Simulation summary

Compound	Symmetry	System	Theory	Remark	Result
ZrSnSe₄ (zirconium tin selenide)	P3̄m1, no. 164	-1.2% biaxial strain in the (0001) plane	PBE+D3(BJ)	-	strain perpendicular to the (0001) plane 0.739 %
thortveitite-type Mg2As2O7	C2/m	+1.6% uniaxial strain along [100], other dimensions held	HSE06@PBE	-	calculated minimum direct energy gap 5.065 eV
In₅GaSe₆ (indium gallium selenide)	-	two-dimensional crystal, +0.75% biaxial strain in its plane	r2SCAN	doubtful	hole conductivity effective mass (directional harmonic mean) 3.761 m_e
YAl₃N₄ (yttrium aluminum nitride)	C2/m, no. 12	-	PBE	-	average nearest-neighbor distance at the 6-coordinate Al site 2.151 angstrom